Calculated properties

Q: What does BLYP give for corundum-type Ga₂O₃ (remark: doubtful: it includes the strain energy of another functional's geometry)?
A: The heat of formation is -1.72 eV/atom.
When Ga2O3 (β, monoclinic, C2/m) is measured, the formation enthalpy is -1089.1 kJ/mol.

Q: What does r2SCAN+rVV10 give for SnPb₄S₄Se (#107) (remark: doubtful: it includes the strain energy of another functional's geometry)?
A: The heat of formation is -0.67 eV/atom.